LAK predicts that a 2D form of Bi2Se2Te (two layers, parallel, Se over Bi) has an ionization potential of 5.79 eV.
r2SCAN+rVV10 gives a sheet of CrPCl (two layers, turned 180°, P over Cr) a largest local magnetic moment (spin contribution) of 2.722 μ_B.
PBEsol predicts that ordered PtGe0.25Si0.75 (Pm, monoclinic) has an atomic volume of 15.2 A^3/atom.
GLLB-SC predicts that a 2D form of MoTe2 (two layers, turned 180°, Te over Mo) has a theoretical band gap of 1.46 eV.
HSE06@PBE gives GeHfO8Si2 (Pmm2, orthorhombic) (2 + 2 superlattice) a theoretical band gap of 4.72 eV.
PBE+D3(BJ) gives a 2D form of Bi2SeTe2 (two layers, parallel, Te over Te) a cell length a of 4.258 angstrom, an average distance from each atom to its closest neighbor of 3.047 angstrom, a thickness d from the bottommost to the topmost atom of 18.29 angstrom and a vertical separation of the two layer centers of 11.02 angstrom.
vdW-DF-cx gives a 2D form of MoS2 a heat of formation of -1.07 eV atom⁻¹.
PBE+D3(BJ) gives ordered Hf0.5Zr0.5Br1.5Cl1.5 (P-62m, hexagonal) (2 + 2 superlattice) (remark: doubtful) an atomic volume of 28.3 A^3/atom.
PBE gives DyPtBi (F-43m) a net magnetic moment μ of 1.61 Bohr magnetons per atom.
HSE06 gives a 2D form of BrGeI (two layers, turned 180°, I over Ge) (remark: doubtful) an E_vac − E_CBM of 4.23 eV.
PBEsol+U predicts that Sr2TiSnO6 (R-3m) (2 + 2 superlattice) has a theoretical band gap of 2.65 eV.
PBE predicts that SrCaFe2O4 (P4/mmm) (1 + 1 superlattice) has a density of states within about 0.4 eV of the Fermi energy of 0.448 states/eV per atom, a spin polarization near the Fermi level of -57.28 % and a largest local magnetic moment (spin contribution) of 2.630 μ_B.